{"compound": "CaSmCuO3Cl", "space_group": "P4/nmm", "method": "HSE", "remark": "4f moments left out", "highest Cu on-site moment magnitude within atom-centered spheres [Bohr magnetons]": 0.67}
{"compound": "CeGdO2I2", "space_group": "P4mm", "method": "HSE", "theoretical band gap Eg [eV]": 3.6}